First-principles data

Formula, Space group, Case, Theory, Lowest optical phonon at the zone centre (negative if imaginary) [cm⁻¹]
hexagonal Co6ZnGaSn4 intermetallic, P6/mmm, on the lattice of Co6ZnGaGe4, PET-OMat-S (machine-learned potential), 23.98